DFT results

Crystal & Symmetry & Case & Method & Result \\
\hline
tetragonal BiNiIrO6 & P42nm & - & DFT (r2SCAN) & AFM–PM transition temperature T_N 125 K; mean-field ordering temperature 171 K; Weiss constant θ 31 K; energy span of the magnon dispersion 89 meV; speed of the fastest magnons 13 km s⁻¹; lowest magnon velocity 10 km s⁻¹ \\
Pb2ZrTiO6 & I4mm & electrons & HSE06+SOC & thermoelectric power (TEP) at 600 K with doping of 1e+18 per cubic centimetre -454 μV/K; thermoelectric power (TEP) at 600 K with doping of 1e+19 per cubic centimetre -261 μV/K; thermoelectric power (TEP) at 600 K with doping of 1e+20 per cubic centimetre -108 μV/K; thermoelectric power (TEP) at 600 K with doping of 1e+21 per cubic centimetre -80 μV/K \\
rhombohedral Li7TaO6 & R3 & tungsten atom occupying a tantalum lattice site (WTa) & r2SCAN with HSE06 band edges & (+/0) charge transition level above the VBM 4.02 eV; (+/0) charge transition level below the CBM 2.08 eV; (0/-) charge transition level above the VBM 4.88 eV; (0/-) charge transition level below the CBM 1.22 eV; (-/2-) charge transition level above the VBM 5.92 eV; (-/2-) charge transition level below the CBM 0.17 eV \\
rhombohedral Sr2Eu(PO4)2 & R-3m & - & r2SCAN+SOC & μ_orb of Eu (spins ∥ c) 0.006 Bohr magnetons; europium orbital moment m_orb for S ∥ a 0.005 Bohr magnetons \\
tetragonal VPd8 & I4/mmm & - & r2SCAN+SOC & magnetic anisotropy constant K 0.10 MJ/m³; magnetic anisotropy ΔE 0.084 meV per magnetic atom \\
triclinic AuIn3O6 & P-1 & - & DFT (r2SCAN) & main component V_zz of the EFG tensor at Au 9.46 ×10²¹ V/m²; η_Q(Au) 0.76; magnitude of the Au quadrupole coupling constant 125 MHz; highest NQR transition frequency for Au 68.3 MHz \\
tetragonal Mn2NiPd9 & P4/mmm & - & DFT (r2SCAN) & product of resistivity and electron mean free path along the least favourable axis 11.0 ×10⁻¹⁶ Ω m²; degree of transport spin polarisation 51 % \\
La2AlTe & Cmcm & - & r2SCAN+rVV10 & unscreened plasma frequency 2.12 eV; rms electron group velocity at E_F 3.81 ×10⁵ m/s; ρ_0λ product 44.0 ×10⁻¹⁶ Ω m²; lowest plasma frequency ω_p 0.68 eV; Drude plasma energy (maximum over directions) 2.98 eV; ρλ product along the best axis 22.9 ×10⁻¹⁶ Ω m² \\